| Formula | Space group | System | Functional | Remark | Result |
|---|---|---|---|---|---|
| CsAuMgTe₂ | No. 67 | +1.5% isotropic strain within the (010) plane | SevenNet-0 (machine-learned potential) | - | total energy per atom referenced to zero strain 0.948 meV/atom; mean in-plane stress σ∥ (positive = tensile) 0.262 GPa |
| Ti₃Zn₂Ga | No. 123 | +1.5% equibiaxial strain in (001), other strain components zero | PET-OMat-S (machine-learned potential) | - | total energy per atom referenced to zero strain 4.670 meV/atom; mean in-plane stress σ∥ (positive = tensile) 3.107 GPa |
| layered hexagonal MgMoN₂ | - | +3% equibiaxial strain in (0001), other strain components zero | DFT-PBEsol | - | total energy per atom referenced to zero strain 35.32 meV/atom; mean in-plane stress σ∥ (positive = tensile) 19.10 GPa |
| HgTl₂PbBr₄ | No. 12 | -2.25% isotropic strain within the (010) plane | DFT-PBEsol | - | total energy per atom referenced to zero strain 2.568 meV/atom; mean in-plane stress σ∥ (positive = tensile) -0.568 GPa |
| B₂PSb | No. 160 | under uniaxial strain of +1% in the [0001] direction | DFT-PBEsol | - | total energy per atom referenced to zero strain 1.367 meV/atom; applied uniaxial stress (σ > 0 for tension) 3.026 GPa |
| CsZn2BO3Cl2 | R32 | -0.5% biaxial strain in the (0001) plane | DFT-PBEsol | - | total energy per atom referenced to zero strain 0.348 meV/atom; mean in-plane stress σ∥ (positive = tensile) -0.490 GPa |
| In₄P₃As | No. 156 | +2.4% strain along the [0001] axis, no transverse cell relaxation | DFT (r2SCAN) | - | total energy per atom referenced to zero strain 5.997 meV/atom; applied uniaxial stress (σ > 0 for tension) 2.976 GPa |
| fluorite ThO₂ | - | -2.25% strain along the [111] axis, no transverse cell relaxation | PET-MAD-S 1.6+D3(BJ) (machine-learned potential) | - | total energy per atom referenced to zero strain 5.835 meV/atom; applied uniaxial stress (σ > 0 for tension) -5.683 GPa |
| InAl₃N₄ | No. 160 | +3.6% isotropic strain within the (0001) plane | CHGNet 0.3.0 (machine-learned potential) | - | total energy per atom referenced to zero strain 26.06 meV/atom; mean in-plane stress σ∥ (positive = tensile) 9.301 GPa |
| TiNiGe | No. 62 | -0.75% isotropic strain within the (001) plane | PET-OMat-S+D3(BJ) (machine-learned potential) | - | total energy per atom referenced to zero strain 1.393 meV/atom; mean in-plane stress σ∥ (positive = tensile) -2.167 GPa |
| hexagonal BaBr₂ | No. 189 | under uniaxial strain of -1.5% in the [11̄00] direction | TM | - | total energy per atom referenced to zero strain 0.878 meV/atom; applied uniaxial stress (σ > 0 for tension) -0.548 GPa |
| coloradoite (HgTe) | - | -4.5% equibiaxial strain in (001), other strain components zero | DFT-PBEsol | - | total energy per atom referenced to zero strain 46.06 meV/atom; mean in-plane stress σ∥ (positive = tensile) -5.098 GPa |
| PdAlTe₄ | No. 12 | -2.4% equibiaxial strain in (001), other strain components zero | PET-OMAD-S (machine-learned potential) | - | total energy per atom referenced to zero strain 13.24 meV/atom; mean in-plane stress σ∥ (positive = tensile) -3.793 GPa |
| TiNi₂ | No. 63 | under uniaxial strain of +2% in the [010] direction | DFT-PBEsol | - | total energy per atom referenced to zero strain 2.369 meV/atom; applied uniaxial stress (σ > 0 for tension) 3.308 GPa |
| CsRbGeCl₄ | No. 107 | +2% strain along the [110] axis, no transverse cell relaxation | DFT (LDA) | - | total energy per atom referenced to zero strain 1.519 meV/atom; applied uniaxial stress (σ > 0 for tension) 0.779 GPa |
| NbPt₂ | No. 71 | under uniaxial strain of +2% in the [010] direction | CHGNet 0.3.0 (machine-learned potential) | - | total energy per atom referenced to zero strain 0.285 meV/atom; applied uniaxial stress (σ > 0 for tension) 0.189 GPa |
| stannite Cu2CdSiTe4 | I-42m | +2% biaxial strain in the (110) plane | DFT-PBEsol | - | total energy per atom referenced to zero strain 6.684 meV/atom; mean in-plane stress σ∥ (positive = tensile) 1.936 GPa |
| D022 TaPd₃ | - | +3% isotropic strain within the (001) plane | CHGNet 0.3.0 (machine-learned potential) | - | total energy per atom referenced to zero strain 8.574 meV/atom; mean in-plane stress σ∥ (positive = tensile) 2.974 GPa |
| Al5As2Sb3 | I-4m2 | -1% biaxial strain in the (001) plane | PET-OMAD-S+D3(BJ) (machine-learned potential) | - | total energy per atom referenced to zero strain 1.353 meV/atom; mean in-plane stress σ∥ (positive = tensile) -0.847 GPa |
| AlN | No. 160 | under uniaxial strain of -0.8% in the [0001] direction | MEAM (force field) | - | total energy per atom referenced to zero strain 0.516 meV/atom; applied uniaxial stress (σ > 0 for tension) -1.993 GPa |
| beta1-Cu₃Al | No. 225 | under uniaxial strain of +2% in the [001] direction | EAM (force field) | - | total energy per atom referenced to zero strain 0.054 meV/atom; applied uniaxial stress (σ > 0 for tension) -0.002 GPa |
| beta-Sn | - | +1.6% equibiaxial strain in (100), other strain components zero | GFN1-xTB (tight binding) | doubtful | total energy per atom referenced to zero strain -63.79 meV/atom; mean in-plane stress σ∥ (positive = tensile) -3.089 GPa |
| AsTe₂ | No. 12 | +3% shear deformation between [001] and [010] | HISS | doubtful: this method may have relaxed the cell to another structure than the given one | total energy per atom referenced to zero strain -9.042 meV/atom; σ_shear -0.059 GPa |
| AlBN₂ | No. 26 | -3.6% isotropic strain within the (100) plane | DFT (r2SCAN) | - | total energy per atom referenced to zero strain 47.03 meV/atom; mean in-plane stress σ∥ (positive = tensile) -26.20 GPa |
| Ga₂AlBN₄ | No. 111 | +1.5% equibiaxial strain in (001), other strain components zero | DFT (r2SCAN) | - | total energy per atom referenced to zero strain 6.702 meV/atom; mean in-plane stress σ∥ (positive = tensile) 7.603 GPa |
| Al₂NP | No. 160 | -3.6% equibiaxial strain in (0001), other strain components zero | HSE06+D3(BJ) | - | total energy per atom referenced to zero strain 36.42 meV/atom; mean in-plane stress σ∥ (positive = tensile) -12.20 GPa |
| CoPdNi₄ | No. 156 | under uniaxial strain of -1.2% in the [112̄0] direction | EAM (force field) | - | total energy per atom referenced to zero strain 1.036 meV/atom; applied uniaxial stress (σ > 0 for tension) -2.427 GPa |
| InAl₂P₃ | No. 156 | +1% isotropic strain within the (0001) plane | DFT (r2SCAN) | - | total energy per atom referenced to zero strain 2.422 meV/atom; mean in-plane stress σ∥ (positive = tensile) 1.745 GPa |
| GaAlTeS | P3m1 | -2.4% biaxial strain in the (0001) plane, other dimensions held | DFT (LDA) | - | total energy per atom referenced to zero strain 11.47 meV/atom; mean in-plane stress σ∥ (positive = tensile) -3.168 GPa |
| Sb₄Se₄BrCl₃ | No. 156 | under uniaxial strain of -3.6% in the [11̄00] direction | rVV10 | - | total energy per atom referenced to zero strain 5.588 meV/atom; applied uniaxial stress (σ > 0 for tension) -1.681 GPa |
| AlSiCN | No. 156 | under uniaxial strain of -0.8% in the [112̄0] direction | DFT-PBEsol | - | total energy per atom referenced to zero strain 0.867 meV/atom; applied uniaxial stress (σ > 0 for tension) -3.252 GPa |
| m-GaTe | - | under uniaxial strain of +1.5% in the [010] direction | r2SCAN+D3(BJ) | - | total energy per atom referenced to zero strain 1.428 meV/atom; applied uniaxial stress (σ > 0 for tension) 0.991 GPa |